DFT results

When CdMgSn2Pb2S6 (C2) is calculated with r²SCAN (remark: doubtful), the mean electron mass is 0.33 electron masses.